{"compound": "NaBiCl4", "space_group": "P2/c", "method": "r2SCAN+rVV10", "magnetic moment [μ_B/atom]": 0.00}